## Aurivillius-phase SrBi2Ta2O9 [Cmc21], Sn on Ta's site
r2SCAN results
remark: this charge state isn't settled
nearest-neighbor Sn-O distance (charge state 0): 2.02 angstrom
Sn displacement from the ideal lattice site, charge state 0: 0.05 angstrom

## 4H-SiC [P63mc], Mg_{Si}–S_{C} center, 4H polytype, charge +1, spin 1/2, on the quasi-cubic site of C and the quasi-cubic site of Si, about C1 symmetry, nucleus: Si with 4 C at 1.85 to 1.89 Å, 1.85 Å from the atom with the most spin
r2SCAN on HSE06 geometries results
integrated spin magnetization in the atom's Voronoi volume: 0.002 electrons

## amorphous Ta2O5 with 4.7 OH per nm², reaction O-HfCl3* + H2O → O-HfCl2(OH)* + HCl (co-reactant's ligand exchange; following O-H* + HfCl4 → O-HfCl3* + HCl; the grafted Hf is bonded to two O and one OH of the surface), 1.27 nm² cell
ωB97M-V//r2SCAN+rVV10 results
remark: r2SCAN+rVV10 missed its lab check on barriers; a lower path may exist; one patch of a glass that a learned potential made; other bonds change too; the barrier may be largely the molecule's release from another site
E_act, greatest rise from an energy minimum to a first-order saddle point: 1.03 eV
ETS relative to separated reactants: 0.07 eV

## the aqueous oxidation of the Ge-Ge bond of Ge(GeH3)3-GeH3 (a cluster model of germanium) by H2O2 with NH3, 3 further explicit waters, etchant at 1 mol/L, its parts already together, one-step oxidation
ωB97M-V/C-PCM//B3LYP-D4 results
remark: this method missed its lab check; the change with temperature is unreliable; probably too high, as this functional overestimates saddles with a long O-O bond; ωB97M-V's barriers for Ge and SiGe are far above those from measured etch rates
log10 of the per-bond transition state theory rate in s⁻¹ at 80 °C with 1 M preformed etchant complex: -11.7

## clean Co(0001), surface Co atom (bonded to 9 Co, and to O of the adsorbate; 0.1 Å above the adsorbate-free surface's top heavy atom; one of 2 alike) beside the adsorbed product of the step OMe* → O* + CH3* (earlier: OMe is adsorbed alone), surface coverage 1.19 nm⁻²
PBEsol ΔSCF on r2SCAN+rVV10 geometries results
remark: the product may have lower forms; about the mean of a spin-split line
Co 2p3/2 chemical shift referenced to the substrate's own Co 2p3/2 line: 0.04 eV

## freestanding Hf0.5Zr0.5O2 membrane with (-111) faces and 6 cation layers, derived from the monoclinic P21/c polymorph, Hf and Zr in alternate planes, with 2 H2O taken up on each face, doped with 2 La for Hf and 1 O vacancy per 44 Å² cell, dopants in the outermost cation layer at the face with the higher vacuum level before doping
LDA on r2SCAN+rVV10 geometries results
remark: not checked against measurements; includes a lasting rearrangement of the host; sensitive to the arrangement of H
doping-induced shift in the vacuum-level offset (high-E_vac side minus low-E_vac side, as assigned before doping): -0.30 eV

## C-doped Pca2₁ ZrO2 with C substituting on 3.12% of the anion sublattice and compensating O vacancies on 3.12% of O sites, zero external stress, Zr32C2O60 periodic cell, one domain, index 1 for the long axis and 3 for the polar axis, pointing along P relative to fluorite
r2SCAN results
remark: not checked against measurements
elastic tensor component C11: 341 GPa
elastic tensor component C22: 393 GPa
elastic tensor component C33: 393 GPa
elastic tensor component C23: 134 GPa
elastic tensor component C13: 107 GPa
elastic tensor component C12: 134 GPa

## cubic BN, Mn_{i} center
G₀W₀@r2SCAN + r2SCAN relaxation energies results
remark: a lower state may be missing; less sure for a partly filled d or f shell; a charge may not be stable; the host's gap may be too narrow; not converged with the cell's size; not checked against measurements
trap level Et − Ev (0/+): 5.22 eV
trap level Et − Ev (-/0): 5.40 eV

## ZrSiO4 [I41/amd], F on O's site next to P on Si's site, charge -1, spin 1/2, about C1 symmetry, nucleus: O with 1 P at 1.65 Å and 2 Zr at 2.18 to 2.24 Å, 4.21 Å from the atom with the most spin
HSE06 results
remark: this charge is never the stable one
a_iso(¹⁷O): -22.5 MHz
¹⁷O anisotropic HFCC A_aniso (A∥ = A_iso + 2A_aniso): -1.92 MHz
CQ(¹⁷O): -4.87 MHz
asymmetry parameter η: 0.64
integrated spin magnetization in the atom's Voronoi volume: 0.014 electrons
atomic s spin population ρs (PAW sphere): 0.002 electrons

## amorphous In-Ga mixed oxide with a molar In-to-Ga ratio of 1:2, 12 O atoms (those within 4 Å of the defect) at an O vacancy holding one H (charge +1; as H on metal; the missing O was bonded to 1 In and 2 Ga; nearest metals Ga at 1.7 Å, In at 2.2 Å, Ga at 2.4 Å, In at 3.2 Å and Ga at 3.6 Å)
r2SCAN results
remark: not checked against measurements; a learned potential made the glass; without the cell's charged background, about 0.2 eV higher per unit of positive charge
mean initial-state ΔEB(O 1s) relative to the same atoms with no defect: 0.15 eV

## O-covered Ir(111) (0.25 ML, fcc sites, 2×2), C atom (bonded to H and 2 C, and to Ir of the surface) of intact adsorbed (1,3-cyclohexadiene)(methylcyclopentadienyl)iridium, surface coverage 0.98 nm⁻²
RPBE ΔSCF on r2SCAN+rVV10 geometries results
remark: not checked against measurements; partly dissociated, with a bond stretched by over 18%; a bond of the surface opens
core-level C 1s binding-energy shift (relative to C bonded to H, 2 C and Ir in gaseous Ir(MeCp)(chd), 1.42, 1.43 and 2.27 Å from its heavy neighbours, after adding the adsorbate-free surface's work function): -1.12 eV

## W–O bond cleavage in WO2(OH)-OWO2OH (a cluster model of WO3) by HF2⁻ in aqueous solution, extra explicit waters: 3, etchant: 1 M, path: new group binds to the metal first
ωB97M-V/C-PCM//B3LYP-D4 results
remark: this method missed its lab check; the metal has fewer neighbors than in many solids, so may react far more easily than its film; the metal may hold too few waters; ωB97M-V's barriers on metals are below measured ones; forms with a further bridge, which can be much lower, were left out
Gibbs free energy barrier at 25 °C (largest rise from the reactants or any preceding minimum): 56.7 kJ mol⁻¹
log10 of the pseudo-first-order Eyring rate constant per bond in s⁻¹ at 25 °C and 1 mol/L etchant: 2.9

## ZrSSe stacked AbC CaB on a ZrSe2 layer, its S side down and Se side up (S-Zr-Se), stacking order: bottom → top, anions: uppercase, in-plane lattices: strained to match
HSE06-D3(BJ) on r2SCAN+rVV10 geometries results
remark: not checked against measurements
electrostatic potential offset between vacuum plateaus (top minus bottom): -64.3 mV

## single GeTe sheet adopting the SnS crystal structure, initialized with a polar distortion and relaxed
PBEsol results
remark: not checked against measurements
VBM energy with the top-side vacuum level set to zero: -4.101 eV
conduction-band minimum (CBM) measured from the upper-surface vacuum level: -3.467 eV

## an extra Co atom in borophosphosilicate glass with three B and two P to 14 Si, charge +1, mean over cells
r2SCAN results
remark: the glass is a bond-switching model
Bader charge of Co at the highest-energy point of the migration path: 0.83 e
total magnetic moment at the transition state of migration: 2 μ_B
d_min(Co–X), X = any atom, migration saddle point: 2.04 angstrom
strain energy of the glass at the transition state of migration: 0.66 eV

## a Si dangling bond (backed by three C) with added CH3 near the interface of SiO2 on the polar faces of 4H-SiC, 0.8 Å into the 4H-SiC from interface 1, the Si face, (0001), of 4H-SiC against SiO2
HISS results
remark: one site in one model; the site was built around H, so may be tight; a lower structure may be missing; its depth differs with its charge; not checked against measurements
binding energy of CH3 at the defect relative to a free CH3 radical (positive if bound), same charge 0 before and after: 1.66 eV
binding energy (positive if bound) relative to a free CH3 radical (Fermi level at the VBM of 4H-SiC): -0.33 eV
binding energy (positive if bound) relative to a free CH3 radical (Fermi level at mid-gap of 4H-SiC): 1.50 eV
binding energy (positive if bound) relative to a free CH3 radical (Fermi level at the CBM of 4H-SiC): 1.52 eV